{"compound": "Ta3In2Cl9", "space_group": "C2/m, No. 12", "method": "DFT-r2SCAN", "modulus of elasticity in shear [GPa]": 5, "Young's modulus (Y) [GPa]": 14}
{"compound": "ScHo3O6", "space_group": "Ia-3, No. 206", "method": "DFT-r2SCAN", "modulus of elasticity in shear [GPa]": 72, "Young's modulus (Y) [GPa]": 189}
{"compound": "Tl2Ru2O7", "space_group": "Fd-3m", "method": "DFT-r2SCAN", "modulus of elasticity in shear [GPa]": 82, "Young's modulus (Y) [GPa]": 212}
{"compound": "LuNiGa2", "space_group": "Cmcm", "method": "DFT-r2SCAN", "modulus of elasticity in shear [GPa]": 65, "Young's modulus (Y) [GPa]": 164}